SrSnP (P4/nmm, No. 129); PBE; cell volume per atom 29.1 Å³/atom
Ca₂SeI₂ (P3̄m1, No. 164); r²SCAN+rVV10; cell volume per atom 33.9 Å³/atom
V4Os2BeAl (Pm); r2SCAN; cell volume per atom 12.8 Å³/atom
Be₂Ga₂Te₄Se (C2, No. 5); r2SCAN; cell volume per atom 26.2 Å³/atom
Gd₆MgSb₂ (P6̄2m, No. 189); PBE; cell volume per atom 30.1 Å³/atom
ScTiCo₂ (Fm3̄m, No. 225); r2SCAN; cell volume per atom 14.3 Å³/atom
Sr3SCl4 (P63mc); r2SCAN; cell volume per atom 30.3 Å³/atom
Li₂C₃Se (R32, No. 155); r2SCAN; cell volume per atom 14.6 Å³/atom
KV₃O₅ (P1, No. 1); r²SCAN+U; cell volume per atom 11.9 Å³/atom
YCuOSe (R3̄m, No. 166); r²SCAN+rVV10; cell volume per atom 16.6 Å³/atom
Ti₂SeBr₄ (C2/m, No. 12); r²SCAN+U+rVV10; cell volume per atom 27.0 Å³/atom
TlLuMg₂O₅ (P6₃/mmc, No. 194); r2SCAN; cell volume per atom 13.7 Å³/atom